DFT results

Within r²SCAN, Pd<sub>8</sub>SnGe<sub>2</sub> in Immm, No. 71 is found to have a real dielectric function ε<sub>1</sub>(633 nm) of -7.2 and an ε<sub>2</sub> at 633 nm of 20. Within r²SCAN, Sc<sub>5</sub>ZrPd<sub>4</sub> in P4/mmm, No. 123 is found to have a real dielectric function ε<sub>1</sub>(633 nm) of -6.6 and an ε<sub>2</sub> at 633 nm of 10. Within r²SCAN, Mg<sub>2</sub>Ni<sub>3</sub>P in R-3m, No. 166 is found to have a real dielectric function ε<sub>1</sub>(633 nm) of -6.8 and an ε<sub>2</sub> at 633 nm of 17. Au4Ga3 in I4/mmm was studied in r²SCAN, where its real dielectric function ε<sub>1</sub>(633 nm) equals -17 and its ε<sub>2</sub> at 633 nm equals 25. Within r²SCAN, Ti<sub>2</sub>VGa in P4/mmm, No. 123 is found to have a real dielectric function ε<sub>1</sub>(633 nm) of 7.5 and an ε<sub>2</sub> at 633 nm of 23. Within r²SCAN, Mg2Ni2In in C2/c is found to have a real dielectric function ε<sub>1</sub>(633 nm) of -6.0 and an ε<sub>2</sub> at 633 nm of 20. La<sub>2</sub>Pd<sub>2</sub>Ga<sub>3</sub> in C2/m, No. 12 was studied in r²SCAN, where its real dielectric function ε<sub>1</sub>(633 nm) equals -6.3 and its ε<sub>2</sub> at 633 nm equals 19. CaLa<sub>2</sub>Mg<sub>9</sub> in R-3m, No. 166 was studied in r²SCAN, where its real dielectric function ε<sub>1</sub>(633 nm) equals -15 and its ε<sub>2</sub> at 633 nm equals 16. Within r2SCAN+rVV10, Ba2MgPt3Sb4 in P-4m2 is found to have a real dielectric function ε<sub>1</sub>(633 nm) of 3.1 and an ε<sub>2</sub> at 633 nm of 8.9. Within r²SCAN, K<sub>3</sub>Nb<sub>8</sub>O<sub>21</sub> in P6<sub>3</sub>/mcm, No. 193 is found to have a real dielectric function ε<sub>1</sub>(633 nm) of 4.6 and an ε<sub>2</sub> at 633 nm of 0.44. Within r2SCAN+rVV10, Ba<sub>4</sub>Se<sub>3</sub>Cl in I4/mmm, No. 139 is found to have a real dielectric function ε<sub>1</sub>(633 nm) of 2.4 and an ε<sub>2</sub> at 633 nm of 0.14. Ir<sub>2</sub>Al<sub>8</sub>Si in C2/m, No. 12 was studied in r²SCAN, where its real dielectric function ε<sub>1</sub>(633 nm) equals 15 and its ε<sub>2</sub> at 633 nm equals 23. CaRuAl<sub>4</sub>Si<sub>2</sub> in P4/mmm, No. 123 was studied in r²SCAN, where its real dielectric function ε<sub>1</sub>(633 nm) equals 2.8 and its ε<sub>2</sub> at 633 nm equals 19. Within r²SCAN, YIn in Pnma is found to have a real dielectric function ε<sub>1</sub>(633 nm) of -3.3 and an ε<sub>2</sub> at 633 nm of 21. HfPt<sub>2</sub>Zn in Pmmn, No. 59 was studied in r²SCAN, where its real dielectric function ε<sub>1</sub>(633 nm) equals 2.8 and its ε<sub>2</sub> at 633 nm equals 20. Within r²SCAN, Pd5PtAg6 in Immm is found to have a real dielectric function ε<sub>1</sub>(633 nm) of -7.3 and an ε<sub>2</sub> at 633 nm of 14. Rh3Ir2Cu in P4/mmm was studied in r²SCAN, where its real dielectric function ε<sub>1</sub>(633 nm) equals -30 and its ε<sub>2</sub> at 633 nm equals 36. Within r²SCAN, La2YAu3 in Cmmm is found to have a real dielectric function ε<sub>1</sub>(633 nm) of -5.2 and an ε<sub>2</sub> at 633 nm of 14. Within r²SCAN, Zn<sub>3</sub>Sn in P-1, No. 2 is found to have a real dielectric function ε<sub>1</sub>(633 nm) of -9.2 and an ε<sub>2</sub> at 633 nm of 32. La<sub>2</sub>Rh<sub>3</sub>SnGe<sub>4</sub> in P-4m2, No. 115 was studied in r²SCAN, where its real dielectric function ε<sub>1</sub>(633 nm) equals 2.2 and its ε<sub>2</sub> at 633 nm equals 17. indium in R-3m, No. 166 was studied in r²SCAN, where its real dielectric function ε<sub>1</sub>(633 nm) equals -44 and its ε<sub>2</sub> at 633 nm equals 13. Ba<sub>4</sub>Pd<sub>3</sub>In in Pmm2, No. 25 was studied in r²SCAN, where its real dielectric function ε<sub>1</sub>(633 nm) equals 1.5 and its ε<sub>2</sub> at 633 nm equals 11. Within r²SCAN, Ca<sub>3</sub>Ga<sub>2</sub>Si<sub>4</sub> in C2/m, No. 12 is found to have a real dielectric function ε<sub>1</sub>(633 nm) of 1.6 and an ε<sub>2</sub> at 633 nm of 6.1. MgAu2Sn in Pm was studied in r²SCAN, where its real dielectric function ε<sub>1</sub>(633 nm) equals -21 and its ε<sub>2</sub> at 633 nm equals 21. Within r²SCAN, BaNiGa in P2<sub>1</sub>3, No. 198 is found to have a real dielectric function ε<sub>1</sub>(633 nm) of -0.41 and an ε<sub>2</sub> at 633 nm of 20. Mg<sub>8</sub>Pd<sub>2</sub>Zn in Cm, No. 8 was studied in r²SCAN, where its real dielectric function ε<sub>1</sub>(633 nm) equals -19 and its ε<sub>2</sub> at 633 nm equals 19. WIr<sub>5</sub>Ga<sub>4</sub> in P4/mmm, No. 123 was studied in r²SCAN, where its real dielectric function ε<sub>1</sub>(633 nm) equals -1.4 and its ε<sub>2</sub> at 633 nm equals 17. ZrNbBi in I4/mmm, No. 139 was studied in r²SCAN, where its real dielectric function ε<sub>1</sub>(633 nm) equals 1.6 and its ε<sub>2</sub> at 633 nm equals 21. Sr<sub>3</sub>Ag<sub>3</sub>Au<sub>8</sub> in Immm, No. 71 was studied in r²SCAN, where its real dielectric function ε<sub>1</sub>(633 nm) equals -10 and its ε<sub>2</sub> at 633 nm equals 12. VFe<sub>2</sub>Pt in P4/mmm, No. 123 was studied in r²SCAN, where its real dielectric function ε<sub>1</sub>(633 nm) equals 8.1 and its ε<sub>2</sub> at 633 nm equals 44. Within r²SCAN, Pt<sub>2</sub>VAl in P4/mmm, No. 123 is found to have a real dielectric function ε<sub>1</sub>(633 nm) of 8.1 and an ε<sub>2</sub> at 633 nm of 25. Pd3Ag2Au in P21/m was studied in r²SCAN, where its real dielectric function ε<sub>1</sub>(633 nm) equals -7.2 and its ε<sub>2</sub> at 633 nm equals 16.